Within PBEsol, ZrGeO4 (zirconium germanate) [Pmn2_1] is found to have an electron band mass of 0.76 m_e. An atomically thin sheet of 1T-hafnium disulfide [P-3m1] (3 layers thick) was studied in PBE+D3(BJ), where its electron band mass equals 0.44 m_e. Within PBE+D3(BJ), Sn4S5Se3 [Pm] (remark: doubtful) is found to have an electron band mass of 0.34 m_e. Within mBJ, BaPbSr2Sn4O12 [I4/mmm] is found to have an electron band mass of 0.26 m_e. Sc2InAlN4 [Pmmm] was studied in r2SCAN, where its electron band mass equals 0.32 m_e. Within PBEsol, MgGeTi2O6 [R3] is found to have an electron band mass of 2.23 m_e. HfSnGe3SiN8 [Pm] was studied in AM05, where its electron band mass equals 0.29 m_e. Within LDA, an atomically thin sheet of Sn3Ge5S3Se5 [Pm] (1-layer-thick film) is found to have an electron band mass of 0.22 m_e.